DFT results

[DD-RSH-CAM] zinc-blende BAs, Zn at the B position (remark: this charge state isn't settled): nearest-neighbour Zn–As distance, charge state +1 = 2.24 angstrom, magnitude of the Zn displacement from its lattice site for defect charge +1 = 0.04 angstrom, nearest-neighbour Zn–As distance, charge state 0 = 2.25 angstrom, magnitude of the Zn displacement from its lattice site for defect charge 0 = 0.03 angstrom, nearest-neighbour Zn–As distance, charge state -1 = 2.25 angstrom, magnitude of the Zn displacement from its lattice site for defect charge -1 = 0.02 angstrom
[DFT-HSE06] zinc-blende AlAs, Zn at the Al position: nearest-neighbour Zn–As distance, charge state 0 = 2.44 angstrom, magnitude of the Zn displacement from its lattice site for defect charge 0 = 0.05 angstrom, nearest-neighbour Zn–As distance, charge state -1 = 2.46 angstrom, magnitude of the Zn displacement from its lattice site for defect charge -1 = 0.00 angstrom
[DD-RSH-CAM] zinc-blende GaAs (F4̄3m, #216), interstitial Zn atom: nearest-neighbour Zn–As distance, charge state +2 = 2.51 angstrom, nearest-neighbour Zn–As distance, charge state +1 = 2.52 angstrom, nearest-neighbour Zn–Ga distance, charge state 0 = 2.55 angstrom